Within r²SCAN+D3(BJ)+SOC, Mg3STe2 [Imm2] is found to have a formation enthalpy of -1.23 eV/atom.
Within MS2, KLiMgSe2 [I-4m2] (remark: doubtful: it includes the strain energy of another functional's geometry) is found to have a formation enthalpy of -1.36 eV/atom.
Within hybrid DFT (HSE06), Tl2NaInF6 [I4/m] is found to have a formation enthalpy of -2.40 eV/atom.
Ti2PtS2Se4 [P3m1] was studied in rVV10, where its formation enthalpy equals -0.91 eV/atom.
K3RbF4 [Cmmm] was studied in SCAN+rVV10 (remark: doubtful: it includes the strain energy of another functional's geometry), where its formation enthalpy equals -2.96 eV/atom.
RuRhP [F-43m] was studied in DFT (PBEsol), where its formation enthalpy equals -0.57 eV/atom.
Within optB88-vdW, HfZr4Ga [P4/mmm] (remark: doubtful: it includes the strain energy of another functional's geometry) is found to have a formation enthalpy of -0.15 eV/atom.
BaSrCa2Cu [P4/mmm] was studied in DFT (r2SCAN), where its formation enthalpy equals 0.01 eV/atom.
ZnSb2 [I4122] was studied in hybrid DFT (HSE06), where its formation enthalpy equals -0.03 eV/atom.
Within DFT (LDA), MgGeTe2 [P63mc] is found to have a formation enthalpy of -0.32 eV/atom.
Within HSE06+D3(BJ), HfTi2Te6 [P-31m] is found to have a formation enthalpy of -0.87 eV/atom.
Within SCAN+rVV10, WPtGe [P4/nmm] (remark: doubtful: it includes the strain energy of another functional's geometry) is found to have a formation enthalpy of -0.05 eV/atom.